r2SCAN on HSE06 geometries gives the O-Ga pair (O_C–Ga_Si) in 4H-silicon carbide (4H polytype, charge 0, spin 1/2, on the hexagonal site of Si and the quasi-cubic site of C, about C1 symmetry, nucleus: Si with 4 C at 1.88 to 1.90 Å, 2.88 Å from the atom with the most spin) (remark: the isotropic part lacks core polarization) an isotropic ²⁹Si hyperfine parameter A_iso of -54.2 MHz and a ²⁹Si dipolar hyperfine coupling T (A∥ = a_iso + 2T) of -2.21 MHz.